Computed values

Formula  Symmetry  Theory  Result
CsCl-type TmCd  -  DFT-r2SCAN  C11 88.7 GPa; C12 55.6 GPa; C44 51.6 GPa
As4 Hf1 Pd4 Ti2  Pm  DFT-r2SCAN  C11 175 GPa; C12 106 GPa; C13 95.6 GPa; C22 196 GPa; C23 119 GPa; C33 247 GPa
Ga1 Pt2 Sr2  C2/c  DFT-r2SCAN  C46 3.5 GPa
Au1 Ca1 Mg1  Pnma  DFT-r2SCAN  C11 79.2 GPa; C12 44.5 GPa; C13 34.8 GPa; C22 75.3 GPa; C23 47.1 GPa; C33 79.4 GPa